r2SCAN-D4//PBE0-D3(BJ) predicts that the gas-phase reaction ZnMe(NHiPr) → ZnHMe + HN=CMe2 (remark: not checked against measurements) has a HTS − H_reactants at 298 K, single step of 143.0 kJ mol⁻¹. PBE0-D3(BJ) predicts that the gas-phase reaction SiH2(NHtBu)2 → SiH2(NH2)(NHtBu) + Me2C=CH2 (remark: not checked against measurements) has a HTS − H_reactants at 298 K, single step of 293.2 kJ mol⁻¹ and a molar entropy of activation for one step at 298 K and 1 bar of -4 J/(mol K). PBE0-D3(BJ)//ωB97X-D3(BJ) gives the gas-phase abstraction Ru(C2H5)Cp(CO)2 + NH2 → Ru(C2H4)Cp(CO)2 + NH3 (remark: the same calculation in ωB97M-V missed its lab check on activation energies) an enthalpy of activation at 298 K (doublet pathway, from separated reactants) of 5.4 kJ mol⁻¹. CCSD(T)//PBE0-D3(BJ) gives the gas-phase reaction ZrCl4 + NH3 → ZrCl3(NH2) + HCl (remark: not checked against measurements; the saddle lies below the separated products; the barrier from the reactants' complex may be much higher) a one-step enthalpic barrier at 298 K, measured from the isolated reactants of 73.0 kJ mol⁻¹. PBE0-D3(BJ)//ωB97M-V predicts that the gas-phase reaction Zr(NMe2)3(StBu) → Zr(NMe2)3(SH) + Me2C=CH2 (remark: not checked against measurements) has a HTS − H_reactants at 298 K, single step of 215.7 kJ mol⁻¹. r2SCAN-D4//PBE0-D3(BJ) gives the gas-phase reaction SiH3Et → SiH4 + C2H4 (remark: not checked against measurements) a HTS − H_reactants at 298 K, single step of 311.8 kJ mol⁻¹. r2SCAN-D4//PBE0-D3(BJ) gives the gas-phase reaction Se(SiMe3)2 + H2O → Se(SiMe3)(OH) + SiHMe3 (remark: not checked against measurements; the barrier from the reactants' complex may be much higher) a one-step enthalpic barrier at 298 K, measured from the isolated reactants of 364.2 kJ mol⁻¹. PBE0-D3(BJ) predicts that the gas-phase reaction Sc(N(CH3)2)3 → ScH(N(CH3)2)2 + CH3NCH2 (remark: the same calculation in ωB97M-V missed its lab check on main-group barriers; the saddle lies below the separated products) has a transition-state enthalpy relative to reactants at 298 K, one step of 115.7 kJ mol⁻¹ and a S(TS) − S(reactants) at 298 K and 1 bar, single step of 7 J/(mol K). rev-vdW-DF2//PBE0-D3(BJ) predicts that the gas-phase reaction AlCpI2 → AlCp + I2 (remark: the same calculation in ωB97M-V missed its lab check on main-group barriers; the saddle lies below the separated products; a bond opens before this saddle, over an unknown barrier) has a transition-state enthalpy relative to reactants at 298 K, one step of 229.5 kJ mol⁻¹. PBE0-D3(BJ)//ωB97X-D3(BJ) predicts that the gas-phase reaction HfI4 + Si(CH3)(OSiH3)3 → Hf(CH3)I3 + SiI(OSiH3)3 (second reactant: a molecular model of a methyl; surface modeled: a low-k organosilicate) (remark: not checked against measurements; another of the model's groups binds in the highest saddle, which may lie too low) has an enthalpy of activation at 298 K (singlet pathway, from separated reactants) of 127.7 kJ mol⁻¹. CCSD(T)//PBE0-D3(BJ) gives the gas-phase reaction Ge(OEt)4 → GeH(OEt)3 + MeCHO (remark: not checked against measurements) a HTS − H_reactants at 298 K, single step of 261.6 kJ mol⁻¹. ωB97M-V//ωB97X-D3(BJ) predicts that the gas-phase silylation SiH3N(CH3)2 + SiH2Cl2 → CH3N(CH3)SiH2SiHCl2 + H2 (remark: not checked against measurements) has an enthalpy of activation at 298 K (singlet pathway, from separated reactants) of 223.2 kJ mol⁻¹. PBE0-D3(BJ)//ωB97X-D3(BJ) predicts that the gas-phase insertion Pt(MeCp)(CH3)3 + SiCl2 → Pt(SiCl2CH3)(MeCp)(CH3)2 (remark: the same calculation in ωB97M-V missed its lab check on activation energies) has an enthalpy of activation at 298 K (singlet pathway, from separated reactants) of 72.8 kJ mol⁻¹. ωB97M(2)//PBE0-D3(BJ) gives the gas-phase reaction InH2(OiPr) → InH2(OH) + propene (remark: not checked against measurements) a HTS − H_reactants at 298 K, single step of 253.3 kJ mol⁻¹. r2SCAN-D4//ωB97X-D3(BJ) gives the gas-phase oxidative addition of SiH2Cl2 to RhCl(PF3)2 to form Rh(SiH2Cl)Cl2(PF3)2 (remark: the same calculation in ωB97M-V missed its lab check on activation energies) an enthalpy of activation at 298 K (singlet pathway, from separated reactants) of -43.6 kJ mol⁻¹. CCSD(T)//PBE0-D3(BJ) predicts that the gas-phase reaction SiH3OCH3 → SiHOCH3 + H2 (remark: the same calculation in ωB97M-V missed its lab check on main-group barriers) has a transition-state enthalpy relative to reactants at 298 K, one step of 267.1 kJ mol⁻¹.